Formula; Space group; Case; Functional; Remark; Result; observed
Hf4TaRu5; No. 123; (1 1 0) face; r²SCAN; -; specific surface energy 2.36 J m⁻²; -
Ti3MoRe2; No. 65; (0 4 1) face; r²SCAN; -; specific surface energy 2.76 J m⁻²; -
MgNbBr6; No. 163; (11-24) face; r2SCAN+rVV10; -; specific surface energy 0.23 J m⁻²; -
AgCdGaTe3; No. 8; -; HSE06; -; computed E_g^dir 0.75 eV; -
Y3GaO6; No. 36; -; HSE06; -; smallest HSE06 direct gap between the first and second conduction bands near the band edge (up to 5 eV) 0.93 eV; -
In3AlO6; Ia-3; -; HSE06; -; "computed E_g^dir 3.28 eV; computed band gap including spin-orbit coupling 3.14 eV"; -
zinc-blende gallium phosphide; -; -; r²SCAN; -; ε_∞ (r2SCAN) 9.32; electronic permittivity 9.11 (zincblende, 300 K, derived from refractive index data)
Zr5Se4; I4/m; -; r²SCAN; -; B_0 84 GPa; -
hexagonal Laves phase HoOs2; -; V_{Os}⁰; r²SCAN; 4f moments left out; net magnetic moment of the vacancy supercell relative to the pristine supercell 0.00 Bohr magnetons; -
ordered CuIn0.5Al0.5SeS; No. 1; -; the study of doping limits (r2SCAN+rVV10, against HSE06's band edges); -; "n-type pinning energy below the CBM 0.50 eV; p-type Fermi-level pinning energy above the valence-band maximum -0.18 eV; larger of the n-type and p-type doping limits 0.50 eV"; -
Co7Pt3; No. 12; -; r2SCAN+rVV10; -; mean atomic volume 12.3 Å³ per atom; -
HfNb3C4; Pm-3m; interstitial H; r²SCAN; -; "binding energy of an extra hydrogen atom to the host lattice -1.54 eV; relaxation volume Ω_rel of an interstitial hydrogen atom 3.6 Å^3; change in total magnetic moment of the cell on adding one H atom 0.00 Bohr magnetons"; -
CdSn2Te; No. 122; (1 1 2) face; r2SCAN+rVV10; -; specific surface energy 0.27 J m⁻²; -
Sr4Ti3O10; I4/mmm; Na on Sr's site; derived from HSE06, and from the study of a defect (r2SCAN, against HSE06's band edges); -; depth of the dopant acceptor level from the nearest band edge 0.58 eV; -
Ag2HgGeTe2S2; No. 5; (1 1 -1) face; r²SCAN; -; specific surface energy 0.22 J m⁻²; -
Pb2MgO3; No. 62; -; DD-r2SCANH with spin-orbit coupling; -; offset of the lowest direct gap above the band gap computed with DD-r²SCANH 0.43 eV; -